Computed values

When the (100) surface of WMoN2 in Imm2 (8.6 Å film) is calculated with optB88-vdW, the D(E) averaged from about 0.2 eV below to about 0.2 eV above EF is 0.589 states/eV per atom.

When ε-tantalum(III) nitride(10-10) surface in P-62m (slab thickness = 7.5 Å) is calculated with PBE (remark: doubtful: it includes the strain energy of another functional's geometry), the γ_surf is 2.78 J m⁻².

We ran PBEsol on SnPbSi3Ge5 in Cm and found that its D(E) averaged from about 0.4 eV below to about 0.4 eV above EF is 0.102 states/eV per atom.

We ran PBEsol on intermetallic Ti2TaNi6Pt3 in Pmm2 and found that its D(E) averaged from about 0.4 eV below to about 0.4 eV above EF is 0.574 states/eV per atom.

We ran PET-OMAD-S (machine-learned potential) on ordered IrAl0.75Ga0.25 in Im-3m and found that its formation energy from the elements is -0.79 eV per atom.

We ran PET-OMAD-S+D3(BJ) (machine-learned potential) on a sheet of Ga6Te5Se (remark: doubtful: the cell and its end members may not have kept one structure) and found that its alloy formation energy referenced to the corresponding GaSe and GaTe sheets is 4.689 meV/atom.

We ran PBEsol on ordered Ga0.5Al0.5As(11-20) surface in P3m1 (slab thickness = 10.1 Å) (remark: doubtful: it includes the strain energy of another functional's geometry) and found that its γ_surf is 0.69 J m⁻².

We ran r2SCAN on ordered Mg0.25Cd0.75O in Pm-3m and found that its mass per unit volume is 7.080 g/cm³, its average nearest-neighbor distance ⟨dNN⟩ is 2.319 Å, its lattice constant a is 4.639 Å, its average nearest-neighbor distance around Mg (CN = 6) is 2.319 Å and its average nearest-neighbor distance around Cd (CN = 6) is 2.319 Å.

When the Al_Si defect (site 2 of 2) in 4H-carborundum (site fraction 1/16) is calculated with r2SCAN+D4, the energy of substitution is 1.77 eV.

When a (100)-oriented surface of gallium aluminum arsenide GaAl2As3 in I-4m2 (slab thickness = 8.1 Å) is calculated with HSE06@PBE, the calculated Eg is 1.81 eV.

When the titanium tin sulfide TiSnS4 in P2/m is calculated with PBE+D3(BJ), the lattice constant a is 5.583 Å, the b is 3.524 Å, the length of lattice vector c is 6.247 Å, the mass per unit volume is 3.983 g/cm³, the average nearest-neighbor distance ⟨dNN⟩ is 2.467 Å and the lattice angle β of the conventional cell is 91.19 degrees.

When a (101)-oriented surface of Bi2O2Se (bismuth oxyselenide) in I4/mmm (slab thickness = 7.4 Å) is calculated with PW91, the CBM depth below vacuum is 2.83 eV.

When a neutral Ru vacancy in B2 TiRu in Pm-3m (32-atom cell) is calculated with PBE, the mean radial displacement of the defect's first coordination shell (positive outward) is -0.061 Å and the largest displacement of a host atom is 0.061 Å.

We ran PBE on the V_Si^0 defect in willemite-II trisilicon tetranitride (supercell of 28 atoms, under silicon-rich conditions) and found that its E_f is 10.05 eV.

In the lab, Si (Fd-3m) shows a vacancy formation energy of 3.6 eV (error 0.5 eV). When the V_Si^0 defect in Si (elemental silicon) (vs. pure elements, 32 atoms/cell) is calculated with LDA (remark: doubtful: it includes the strain energy of another functional's geometry), the E_f is 3.94 eV.

When Nb substituting for Zr in monoclinic ZrO2 in P21/c (25% Nb) is calculated with PBE, the total spin magnetic moment of the cell is 1 μ_B.

We ran PBE on the (010) surface of NbWMo in Fmm2 (6.7 Å film) and found that its workfunction is 4.87 eV.

We ran r2SCAN+SOC on the V_Zr^0 defect in rock-salt zirconium(III) nitride in Fm-3m (supercell of 32 atoms, under nitrogen-rich conditions) (remark: doubtful: it includes the strain energy of another functional's geometry) and found that its E_f is -0.99 eV.

We ran PBE on TiVO4 in I-4m2 and found that its lattice constant a is 3.771 Å, its length of lattice vector c is 9.576 Å, its mass per unit volume is 3.970 g/cm³, its average nearest-neighbor distance ⟨dNN⟩ is 1.929 Å and its average nearest-neighbor distance around V (CN = 6) is 1.932 Å.

When a (11-20)-oriented surface of rubidium scandium oxide RbScO2 in R-3m (slab thickness = 4.8 Å) is calculated with PBE, the IP is 3.29 eV.

When Cr3Fe2 in C2/m is calculated with PBE, the D(E) averaged from about 0.2 eV below to about 0.2 eV above EF is 0.938 states/eV per atom, the spin polarisation of the electronic states near the Fermi level is 23.67 % and the largest local magnetic moment (spin contribution) is 1.770 μ_B.

When Hg substituting for Al (site 1 of 4) in NaZrAl4 in Pm (1 in 16) is calculated with PBEsol, the lattice constant a is 5.120 Å, the b is 2.984 Å, the length of lattice vector c is 7.746 Å, the average distance from the dopant site to its 12 nearest neighbors is 3.051 Å and the relative variation of the volume per atom is 0.980 %.

We ran r2SCAN on the Bi_Ti defect in TiHfCN in I-4m2 (site fraction 1/8) and found that its D(E) averaged from about 0.4 eV below to about 0.4 eV above EF is 0.260 states/eV per atom.

We ran PBEsol on a (110) film of NiAl (about 14 Å thick, with Ti for the outermost Al) and found that its workfunction is 4.19 eV.

When thortveitite-type indium pyrosilicate is calculated with HSE06@PBE, the calculated maximum bandgap in the neighbourhood of the Fermi energy is 4.469 eV and the calculated energy separation between the highest filled and lowest empty states is 4.469 eV.

When the As_Sn defect in intermetallic Nb4Co4Sn3Pb in P-43m (site fraction 1/6) is calculated with LDA (remark: doubtful: it includes the strain energy of another functional's geometry), the energy of substitution is 0.02 eV.

When cubic spinel cadmium indium oxide is calculated with MACE-MPA-0 (machine-learned potential), the formation energy from the elements is -1.61 eV per atom.

When intermetallic CaHfAg2Sn4 in P4/mmm is calculated with LDA, the D(E) averaged from about 0.4 eV below to about 0.4 eV above EF is 0.434 states/eV per atom.

When tetragonal diiron arsenide(100) surface in P4/nmm (slab thickness = 9.2 Å) is calculated with r2SCAN+rVV10 (remark: doubtful: it includes the strain energy of another functional's geometry), the γ_surf is 1.47 J m⁻².

We ran PET-MAD-S 1.6 (machine-learned potential) on the yttrium scandium nitride Y2Sc3N5 in Immm and found that its lowest q = 0 optical phonon frequency ν_opt (minus sign if imaginary) is 139.8 cm⁻¹.

We ran PBE on a (100)-oriented surface of lanthanum palladium silicide LaPd2Si2 in I4/mmm (slab thickness = 8.6 Å) and found that its γ_surf is 1.31 J m⁻².

We ran Stillinger-Weber (force field) on ordered CdS0.8Se0.2 in R3m and found that its V/N is 25.4 Å³/atom.